Calculated properties

## triclinic SrBiNO5 in P1, Sb-for-Bi substitution (SbBi), 1 out of 4
HSE results
ΔE_sub: -0.46 eV

## tetragonal LaIrSiN in P4/nmm, Sb-for-Ir substitution (SbIr), 1 out of 8
rev-vdW-DF2 results
remark: doubtful: it includes the strain energy of another functional's geometry
ΔE_sub: 4.06 eV

## orthorhombic BaSi6 in Cmcm, In-for-Si substitution (InSi) (site 2 of 3), 1 out of 36
DFT-LDA results
remark: doubtful: it includes the strain energy of another functional's geometry
ΔE_sub: 0.36 eV

## orthorhombic In2Al3As3Sb2 in Imm2, Sn-for-Sb substitution (SnSb) (next to 4 Al), 1 out of 10
BEEF-vdW results
remark: doubtful: it includes the strain energy of another functional's geometry
ΔE_sub: 1.24 eV

## orthorhombic Ti2TaMoAl8 in Pmm2, Zn-for-Al substitution (ZnAl) (site 3 of 8), 1 out of 16
PET-OMat-S (machine-learned potential) results
ΔE_sub: 0.27 eV

## tetragonal Mg2MnIr5B2 in P4/mbm, Pd-for-Ir substitution (PdIr) (4-fold site), 1 out of 20
SevenNet-0 (machine-learned potential) results
remark: not the ground state
ΔE_sub: 0.02 eV

## alpha-trimagnesium dinitride, Be-for-Mg substitution (BeMg), 1 out of 24
BEEF-vdW results
remark: doubtful: it includes the strain energy of another functional's geometry
ΔE_sub: 0.58 eV

## alpha-bismuth iron oxide, Cr-for-Bi substitution (CrBi), 1 out of 8
GGA-PBEsol results
ΔE_sub: -0.35 eV

## tetragonal CaRh2GaSi in P4/nmm, Zn-for-Ga substitution (ZnGa), 1 out of 6
r²SCAN results
ΔE_sub: 0.46 eV

## inverse perovskite Sr3SnO, Si-for-Sn substitution (SiSn), 1 out of 7
rev-vdW-DF2 results
remark: doubtful: it includes the strain energy of another functional's geometry
ΔE_sub: 1.13 eV

## RbTe in P-62m, P substituting for Te (site 2 of 2), 1 in 18
MACE-MPA-0 (machine-learned potential) results
remark: doubtful: the cells may differ in a second way, such as a distortion that only some of them made, so their differences needn't come from the stated change
ΔE_sub: 1.58 eV

## orthorhombic Ag2ZnI4 (silver zinc iodide) in Pmn21, Fe-for-Zn substitution (FeZn), 1 out of 4
r²SCAN+rVV10 results
ΔE_sub: 1.18 eV